First-principles data

## monoclinic HfO2 (space group P21/c), Lu on Hf's site next to Zr on Hf's site, charge +1, spin 1, about C1 symmetry, nucleus: O with 2 Hf at 2.04 to 2.09 Å and 1 Lu at 2.13 Å, 2.84 Å from the atom with the most spin
hybrid DFT (HSE06) results
PAW-sphere p spin population of the atom: 0.046 electrons

## Ta(CH3)(NH) adsorbed on N-terminated ε-TaN(10-11)
rev-vdW-DF2 results
shortest interfacial Ta–N bond, adsorbate Ta to surface N: 2.06 Å
shortest tantalum-tantalum bond from adsorbate to surface: 2.79 Å
shortest interfacial N–Ta bond, adsorbate N to surface Ta: 2.15 Å
Ta–C bond length in the adsorbate: 2.17 Å
length of the longest C-H bond within the adsorbed species: 1.11 Å
Ta–N bond length in the adsorbate: 2.02 Å

## a bilayer of GaSe-type GaInTe2 (Te-Ga-In-Te from the bottom) on GaSe-type GaInTe2 (Te-In-Ga-Te from the bottom) sliding from AbbA BccB to AbbA CaaC stacking, sites lettered from the bottom, anions in capitals
r2SCAN+rVV10 results
remark: not checked against measurements
fixed lattice constant (a = a_monolayer): 4.176 Å
magnitude of the electrostatic potential step across a lone GaSe-type GaInTe2 layer on this lattice: 0.125 V
change in the electrostatic potential offset (upper vacuum plateau minus lower): 96.5 mV
switchable 2D sheet polarization (half the size of the change in dipole per area normal to the plane): 0.427 pC/m
interlayer BE: 14.32 meV Å⁻²
potential energy barrier for sliding one layer over the other: 21.11 meV per unit cell

## a shorted capacitor of polar (Pca21) Hf0.5Zr0.5O2 (111) between Ru(0001) electrodes, 6 cation planes thick, ordered alloy, hcp Ru strained to fit the film, abrupt single-domain model, polarization counted from cubic fluorite, with V in place of all the outermost cations and 1/2 O added for each outermost cation at its top interface, at the top electrode
r2SCAN+rVV10 results
remark: this method missed its lab check; sensitive to spin; includes any change in the interface's bonding
Φn(P away from electrode) − Φn(P toward electrode): -0.58 eV
eff. screening length: -0.069 Å

## W adatom on pseudomorphic 2 ML Ti/Ta(110)
r2SCAN+rVV10 results
remark: this method missed its lab check on metal adatoms; the added element's arrangement is assumed
adatom adsorption energy, E_ads = E(slab+atom) − E(slab) − E(atom): -5.619 eV

## a-InGaZnO₄ (low density, 5.24 g/cc), O atom (bonded to 2 Ga and 1 Zn; 2.86 Å from the defect) at an O vacancy with one H 2.6 Å away (charge -1; as H on metal; the missing O was bonded to 2 In and 2 Zn; the metals nearest to the vacant site are In at 1.6 Å, In at 2.0 Å, Zn at 2.2 Å, Zn at 2.3 Å and Ga at 3.4 Å)
DFT (r2SCAN) results
remark: such values missed their lab check; a learned potential made the glass; metals trap two of the electrons, and in HSE06 such forms are almost never as stable as charge +1
C_Q(¹⁷O): 4.52 MHz
EFG asymmetry parameter η: 0.72

## α-Al2O3 (space group R-3c), Hf on Al's site next to Hf on Al's site, charge +1, spin 1/2, about D3 symmetry, nucleus: Al with 6 O at 1.81 to 2.00 Å, 2.92 Å from the atom with the most spin, mean of 6 alike
PBEsol on HSE06 geometries results
remark: the isotropic part lacks core polarization
²⁷Al isotropic hyperfine coupling constant: 5.70 MHz
axial part b of the aluminum-27 hyperfine interaction (A∥ = A_iso + 2b): 0.38 MHz

## the aqueous oxidation of the Ge-Ge bond of GeH-Ge at a corner of a ten-atom cage cut from germanium and capped with H, as on a (111) face (a cluster model of germanium) by H2O2, 3 further explicit waters, etchant at 1 mol/L, one-step oxidation
ωB97M-V/SMD//B3LYP-D4 results
remark: this method missed its lab check; B3LYP-D4 and ωB97M-V disagree, so the saddle may be misplaced; probably too high, as this functional overestimates saddles with a long O-O bond; ωB97M-V's barriers for Ge and SiGe are far above those from measured etch rates
ΔG‡ component at 25 °C from the electronic energy in vacuum: 77.3 kJ/mol
implicit-solvent correction to the activation free energy at 25 °C: 49.3 kJ/mol
ZPE part of the Gibbs barrier (25 °C): -3.6 kJ/mol
ΔH‡_thermal (25 °C, excl. ZPE): 2.0 kJ/mol
-TΔS term in the Gibbs free energy barrier at 25 °C: 50.7 kJ/mol

## surface reaction H₂O* → OH* + H* on the (111) face of iridium at an initial methylcyclopentadienyl (MeCp) coverage of 1.9 nm⁻², 1.61 nm² cell
optB88-vdW//rev-vdW-DF2 results
remark: the same calculation in rev-vdW-DF2 missed its lab check on clean surfaces' barriers
barrier height from the adsorbed reactant to the transition state: 0.75 eV
reverse reaction barrier with respect to separately adsorbed products: 0.63 eV

## combined attack of H₃PO₄ and H₃O⁺ on B(OH)F–OSi(OH)₃ with B–O bond rupture in water (molecular model of borosilicate glass), 3 further explicit waters, etchant at 1 mol/L, its parts already together, associative path
ωB97M-V/C-PCM//B3LYP-D4 results
remark: this method missed its lab check; the change with temperature is unreliable
log10 k (Eyring, per bond, k in s⁻¹, 80 °C, 1 M preassociated etchant): 3.3
log10 k (Eyring, per bond, k in s⁻¹, 160 °C, 1 M preassociated etchant): 3.2

## As1 Ga1 (space group F-43m), Ge_Ga at the perfect screw dislocation, Burgers vector 1/2⟨110⟩, line along ⟨110⟩, core structure: glide set, reconstructed with a double period, one defect per 16.0 Å of line
DFT (r2SCAN) results
remark: this method missed its lab check in Si
defect–dislocation binding energy for q = +1, positive for attraction: 0.40 eV

## Ga-doped Σ11 (332)[1-10] symmetric tilt grain boundary in bcc Mo, substituting for Mo 2.5 Å from the boundary plane, one solute atom per 0.93 nm²
DFT (r2SCAN) results
remark: this method missed its lab check
E_seg relative to a substitutional site in bulk Mo (negative if bound): -0.20 eV

## bare (-111) surface of monoclinic ZrO₂, C atom (bonded to 3 H and N; C-N 1.45 Å; one of 7 alike) of intact adsorbed Hf(NMe2)4, coverage 0.75 per nm²
PBEsol ΔSCF on r2SCAN+rVV10 geometries results
remark: not checked against measurements
C 1s core-level shift (CLS) vs. C bonded to 3 H and N in gas-phase TDMAH, averaged over 8 such atoms: -0.52 eV

## Al3 Hf1 (space group I4/mmm), additional atom of chlorine, having taken the site of one Al, which it pushed off, D022 structure
DFT (r2SCAN) results
Cl offset from the closest perfect-lattice Al site: 0.01 Å

## fluorinated β-Ga₂O₃(010), θ(F) = 11.6 nm⁻², ligand transfer F* + Al(CH3)3 → CH3* + AlF(CH3)2, which hands CH3 to a top Ga atom (originally bonded to 3 F and 2 O), 1.37 nm² cell
ωB97M-V//r2SCAN+rVV10 results
remark: not checked against measurements; the surface is metastable, as it has a lower form
energy of the deepest well located, relative to the separated reactants: -3.58 eV
energy of the separated products relative to the most strongly bound state found: 2.47 eV

## bare β-Si3N4(0001), surface N atom (bonded to 2 Si, and to Ti of the adsorbate; 0.3 Å below the adsorbate-free surface's top heavy atom; N-Si 1.70 to 1.75 Å, N-adsorbate Ti 2.13 Å; one of 2 alike) beside reacted Ti(NMe2)4 (split into C6H18N3Ti (on N and Si) and C2H6N (on Si)), coverage 0.67 per nm²
r2SCAN ΔSCF on r2SCAN+rVV10 geometries results
remark: its lab check passed, but had no case like this; the surface is metastable, as it has a lower form; other products may be lower
EB(N 1s) (adsorbate-free surface E_vac = 0, calibrated to one experimental line): 402.12 eV
XPS chemical shift of N 1s from the substrate component: -0.52 eV
initial-state contribution to the substrate-referenced nitrogen 1s binding-energy shift: -0.04 eV
final-state term of ΔEB(N 1s) relative to the substrate peak: -0.48 eV

## *Si₂H₆ → *SiH₃SiH₂ + *H on Ru(10-15) predosed with oxygen to 8.9 atoms nm⁻², 1.35 nm² cell
harmonic transition-state theory on optB88-vdW//rev-vdW-DF2 results
remark: the same calculation in rev-vdW-DF2 missed its lab check on clean surfaces' barriers; the search may have missed a lower arrangement of the layer; the barrier may be too low, as DFT didn't follow the whole path
log10 of the reactive sticking coefficient at 300 °C, neglecting site blocking by the layer: 0.0

## TiN (space group Fm-3m), La migration by the vacancy mechanism, on Ti's site, paired with a vacancy of Ti
RPBE on r2SCAN geometries results
remark: not checked against measurements; activation energies built on it missed their lab check
3D migration barrier: 3.15 eV
maximum saddle-point energy of the dopant-moving jumps, with the lowest dopant–vacancy pair as zero: 2.23 eV

## decomposition of adsorbed CHC(C)CHCHC to adsorbed CHCCHCHC and adsorbed atomic carbon on Al-terminated Ni₂Al₃(10-11)
RPBE//rev-vdW-DF2 results
barrier height from the adsorbed reactant to the transition state: 1.22 eV

## Al1 Sc1 (space group Pm-3m), Ga diffusion via vacancies, starting from Ga on Sc's site and a vacancy of Sc, whose lowest pair has Ga moved to Al's site, rich limits set by the pure elements or spontaneous vacancies, ignoring other compounds
optB86b-vdW on r2SCAN geometries results
remark: the same calculation in r2SCAN missed its lab check; the whole cell distorts, so it may depend on the cell's size; an upper bound; diffusion in real samples may be far faster
Sc-rich activation energy for diffusion via equilibrium vacancies: 2.08 eV
Al-rich activation energy for diffusion via equilibrium vacancies: 1.13 eV

## stepped (0001) surface of 4H-SiC (bilayer step height), all other surface sites capped by H, reaction CH3* + H* → CH4(g) (recombinative desorption) at an atom of a step's edge and a top atom bonded to it (C-CH3 and Si-H), 2.62 nm² cell
ωB97M-V//r2SCAN+rVV10 results
remark: not checked against measurements
ΔE_rxn (separated products): 1.94 eV

## Cu (space group Fm-3m), free-standing 1.24 nm thick (111) film, 6 atomic layers, with 9 Cl atoms/nm² adsorbed in an ordered layer on the top face, 300 K, current along [1-21]
DFT (r2SCAN) results
remark: not checked against measurements; the adsorbed atoms are so close that they probably repel and overlap
ballistic conductance per unit width G/W: 17.6 G₀/nm
area-specific ballistic conductance G_bal/A: 1.10 ×10¹⁵ S/m²
specific ballistic conductance (G/A) divided by its bulk value: 0.973
conductivity ratio σ/σ_bulk assuming equal, constant relaxation times: 0.843
ballistic conductance relative to the clean film along the same crystal direction: 0.974

## α-quartz SiO2 (space group P3221), P on Si's site next to P on Si's site, net spin 1 μB at charge -1 and 0 μB at charge -2, in a metastable form at charge -1
DD-r2SCAN results
remark: one charge is never the lowest (negative U); such values missed their lab check
vertical photoluminescence energy for electron capture at charge -1: 1.10 eV
vertical optical ionization energy, electron to the conduction band, initial charge state -2: 5.07 eV
vertical luminescence energy for valence-band hole capture, initial defect charge -2: 5.51 eV
vertical valence-band-to-defect transition energy, initial charge -1: 9.48 eV

## Mo1 N1 (space group Pnma), one B atom captured by the N monovacancy, B next to 6 Mo
DFT (r2SCAN) results
q_Bader(B): -0.89 e
V_Bader(B): 8.7 Å³